DFT results

Formula & System & Method & Remark & Result \\
\hline
model native oxide of Mo: a-MoO$_{3}$, 4.1 OH nm⁻² & MoCl5 adsorbed on a full inhibitor layer of ethanol (bound by EtOH + OH* → C2H5O* + H2O; 3.4 per nm²), less one molecule per cell,, 1.46 nm² cell & transition-state theory on optB88-vdW//r²SCAN+rVV10 & not checked against measurements; one patch of a glass that a learned potential made; with estimated vibrations & Arrhenius activation energy of molecular desorption at 400 °C 1.49 eV; log10 of the first-order rate constant for molecular desorption in s⁻¹ at 250 °C 4.1; log10 of the first-order rate constant for molecular desorption in s⁻¹ at 400 °C 7.3; log10 of the first-order rate constant for molecular desorption in s⁻¹ at 550 °C 9.3 \\
amorphous TiO2 with 4.1 OH per nm², carrying the product of O-H* + Ru(PhEt)(Et-chd) → O-Ru(PhEt)(Et-chd·H)* & H2 adsorbed, 1.46 nm² cell & transition-state theory on HSE06-D3(BJ)//r²SCAN+rVV10 & not checked against measurements; one patch of a glass that a learned potential made; the precursor's own reaction is doubtful & Arrhenius activation energy of molecular desorption at 250 °C 0.03 eV; log10 of the first-order rate constant for molecular desorption in s⁻¹ at 150 °C 12.2; log10 of the first-order rate constant for molecular desorption in s⁻¹ at 250 °C 12.3; log10 of the first-order rate constant for molecular desorption in s⁻¹ at 350 °C 12.3; log10 of the first-order rate constant for molecular desorption in s⁻¹ at 450 °C 12.4 \\
amorphous SiO2 with 4.1 OH per nm² & HfCl4 adsorbed on a full inhibitor layer of methanesulfonic acid (bound by MeSO3H + OH* → CH3SO3* + H2O; 3.4 per nm²), 1.45 nm² cell & transition-state theory on rev-vdW-DF2//r²SCAN+rVV10 & not checked against measurements; one patch of a glass that a learned potential made; the slab has a lower form; with estimated vibrations & Arrhenius activation energy of molecular desorption at 250 °C 0.95 eV; log10 of the first-order rate constant for molecular desorption in s⁻¹ at 150 °C 7.4; log10 of the first-order rate constant for molecular desorption in s⁻¹ at 250 °C 9.6; log10 of the first-order rate constant for molecular desorption in s⁻¹ at 350 °C 11.0 \\
clean ruthenium (0001) surface & tricarbonyl(trimethylenemethane)ruthenium adsorbed on a full inhibitor layer of HCOOH (bound by HCOOH → CHO2* + ½ H2; 7.6 per nm²), less one molecule per cell,, 1.57 nm² cell & transition-state theory on optB88-vdW//r²SCAN+rVV10 & not checked against measurements; the inhibitors move aside, over an unknown barrier; with estimated vibrations & Arrhenius activation energy of molecular desorption at 250 °C 0.80 eV; log10 of the first-order rate constant for molecular desorption in s⁻¹ at 150 °C 8.6; log10 of the first-order rate constant for molecular desorption in s⁻¹ at 250 °C 10.5; log10 of the first-order rate constant for molecular desorption in s⁻¹ at 350 °C 11.7 \\
clean molybdenum (110) surface & MoO2Cl2 adsorbed on a full inhibitor layer of butanal (bound by butanal → C4H7O* + ½ H2; 5.9 per nm²), less one molecule per cell,, 1.54 nm² cell & transition-state theory on r²SCAN+rVV10 & not checked against measurements; the adsorbed precursor is ionized, so this holds only at about one per cell; with estimated vibrations & Arrhenius activation energy of molecular desorption at 400 °C 0.67 eV; log10(ν$_{des}$ / s⁻¹) for desorption of the intact molecule at 400 °C 16.4; log10 of the first-order rate constant for molecular desorption in s⁻¹ at 250 °C 9.9; log10 of the first-order rate constant for molecular desorption in s⁻¹ at 400 °C 11.4; log10 of the first-order rate constant for molecular desorption in s⁻¹ at 550 °C 12.3 \\
clean tungsten (110) surface & (cyclopentadienyl)tris(dimethylamido)hafnium adsorbed on a full inhibitor layer of trichloro(propyl)silane (bound by Si(nPr)Cl3 → SiC3H7* + 3 Cl*; 1.3 per nm²), less one molecule per cell,, 1.48 nm² cell & transition-state theory on optB88-vdW//r²SCAN+rVV10 & not checked against measurements; the inhibitors move aside, over an unknown barrier; with estimated vibrations & Arrhenius activation energy of molecular desorption at 250 °C 2.79 eV; log10 of the first-order rate constant for molecular desorption in s⁻¹ at 150 °C -9.3; log10 of the first-order rate constant for molecular desorption in s⁻¹ at 250 °C -2.9; log10 of the first-order rate constant for molecular desorption in s⁻¹ at 350 °C 1.4 \\
amorphous Al2O3 with 7.2 OH per nm² & tricarbonyl(trimethylenemethane)ruthenium adsorbed on a full inhibitor layer of (dimethylamino)trimethylsilane (bound by SiMe3(NMe2) + H* → SiC3H9* + C2H7N; 2.7 per nm²), less one molecule per cell,, 1.11 nm² cell & transition-state theory on ωB97M-V//r²SCAN+rVV10 & not checked against measurements; one patch of a glass that a learned potential made; the slab has a lower form; with estimated vibrations & Arrhenius activation energy of molecular desorption at 250 °C 0.73 eV; log10 of the first-order rate constant for molecular desorption in s⁻¹ at 150 °C 8.8; log10 of the first-order rate constant for molecular desorption in s⁻¹ at 250 °C 10.5; log10 of the first-order rate constant for molecular desorption in s⁻¹ at 350 °C 11.6 \\
clean copper (111) surface & (cyclopentadienyl)tris(dimethylamido)hafnium adsorbed on a full inhibitor layer of hexafluoroacetylacetone (enol) (bound by Hhfac → C5HO2F6* + ½ H2; 2.7 per nm²), less one molecule per cell,, 1.48 nm² cell & transition-state theory on optB88-vdW//r²SCAN+rVV10 & not checked against measurements; the inhibitors move aside, over an unknown barrier; with estimated vibrations & Arrhenius activation energy of molecular desorption at 250 °C 1.31 eV; log10 of the first-order rate constant for molecular desorption in s⁻¹ at 150 °C 3.5; log10 of the first-order rate constant for molecular desorption in s⁻¹ at 250 °C 6.5; log10 of the first-order rate constant for molecular desorption in s⁻¹ at 350 °C 8.5 \\